DFT results

L12 Al₃Sc Σ5 (310)[001] symmetric tilt boundary with Cl replacing Al, segregant areal density 0.95 nm^-2 / DFT-r2SCAN / minimum Cl–Al separation 2.24 Å / minimum Cl–Sc separation 2.58 Å / segregation-induced normal expansion of the grain boundary, relative to the undecorated boundary 0.06 Å